Calculated properties

r2SCAN+rVV10 run on Au2InAlSe4 (gold indium aluminum selenide) (I-4) finished: dNN(Al–Se) = 2.40 Å, dNN(Au–Se) = 2.59 Å, dNN(In–Se) = 2.61 Å
r²SCAN run on K2Cu2US4 (C2/m) finished: dNN(Cu–S) = 2.32 Å, dNN(U–S) = 2.71 Å, dNN(K–S) = 3.20 Å
r²SCAN run on Ti6RhP2 (titanium rhodium phosphide) (P-62m) finished: dNN(Ti–Rh) = 2.48 Å, dNN(Ti–P) = 2.57 Å
r²SCAN run on BaMgPdGa2 intermetallic (Imm2) finished: dNN(Pd–Ga) = 2.62 Å, dNN(Mg–Pd) = 2.65 Å, dNN(Ba–Ga) = 3.44 Å
r²SCAN run on Pd3Ag2Zn (Cmmm) finished: dNN(Pd–Zn) = 2.61 Å, dNN(Pd–Ag) = 2.67 Å
r²SCAN run on Ti4NbPt5 intermetallic (P4/mmm) finished: dNN(Ti–Pt) = 2.77 Å, closest Nb–Nb contact distance = 2.81 Å
r²SCAN run on Ba6Ga2Sb (Immm) finished: closest Ga–Ga contact distance = 2.60 Å, dNN(Ba–Ga) = 3.32 Å, dNN(Ba–Sb) = 3.58 Å
r²SCAN run on Ca4IrAu intermetallic (C2/c) finished: dNN(Ca–Ir) = 2.88 Å, dNN(Ca–Au) = 3.04 Å
r2SCAN+rVV10 run on Dy4N2Te3 (P21/c) finished: dNN(Dy–N) = 2.20 Å, dNN(Dy–Te) = 3.05 Å
r2SCAN+rVV10 run on La3SbN (Cmmm) finished: dNN(La–N) = 2.44 Å, dNN(La–Sb) = 3.40 Å
r²SCAN run on Ti5Fe4In (P4/mmm) finished: dNN(Ti–Fe) = 2.55 Å, dNN(Ti–In) = 3.02 Å
r2SCAN+rVV10 run on Tl5ICl8 (I-4) finished: dNN(I–Cl) = 2.53 Å, dNN(Tl–Cl) = 2.94 Å
r²SCAN run on Ca2ZnSi (calcium zinc silicide) (P21/m) finished: dNN(Zn–Si) = 2.58 Å, dNN(Ca–Zn) = 3.07 Å, dNN(Ca–Si) = 3.08 Å
r²SCAN run on Sr2ScPd3As4 (P-4m2) finished: dNN(Pd–As) = 2.52 Å, dNN(Sc–As) = 2.68 Å, dNN(Sr–As) = 3.34 Å
r²SCAN run on CaPt2Al2 intermetallic (I4/mmm) finished: dNN(Pt–Al) = 2.51 Å, dNN(Ca–Pt) = 3.19 Å
r2SCAN+rVV10 run on Ba3S4I2 (C2/c) finished: closest S–S contact distance = 2.10 Å, dNN(Ba–S) = 3.12 Å, dNN(Ba–I) = 3.52 Å
r²SCAN run on SrRh3B2 (strontium rhodium boride) (P6/mmm) finished: dNN(Rh–B) = 2.19 Å, closest Sr–Sr contact distance = 2.93 Å
r²SCAN run on CePm2Sm3N6 (C2/m) finished: dNN(Ce–N) = 2.48 Å, dNN(Sm–N) = 2.52 Å, dNN(Pm–N) = 2.53 Å
r²SCAN run on Cu6SnWSe8 (copper tin tungsten selenide) (F-43m) finished: dNN(W–Se) = 2.40 Å, dNN(Cu–Se) = 2.41 Å, dNN(Sn–Se) = 2.57 Å
r²SCAN run on Ca2RhN2 (calcium rhodium nitride) (C2/m) finished: dNN(Rh–N) = 1.91 Å, dNN(Ca–N) = 2.37 Å
r2SCAN+rVV10 run on BaY2PdSe4 (barium yttrium palladium selenide) (Cmcm) finished: dNN(Pd–Se) = 2.55 Å, dNN(Y–Se) = 2.80 Å, dNN(Ba–Se) = 3.12 Å
r²SCAN run on Sr3Th3NpN8 (strontium thorium neptunium nitride) (R-3m) finished: dNN(Np–N) = 2.19 Å, dNN(Th–N) = 2.47 Å, dNN(Sr–N) = 2.73 Å
r2SCAN+rVV10 run on C20H16N6O8S2 (P-1) finished: dNN(H–N) = 1.02 Å, dNN(C–H) = 1.08 Å, dNN(O–N) = 1.23 Å, dNN(C–O) = 1.26 Å, dNN(C–N) = 1.31 Å, closest C–C contact distance = 1.36 Å
r²SCAN run on Mg2TiRh4In intermetallic (P4/mmm) finished: dNN(Mg–Rh) = 2.65 Å, dNN(Ti–Rh) = 2.65 Å, dNN(Rh–In) = 2.73 Å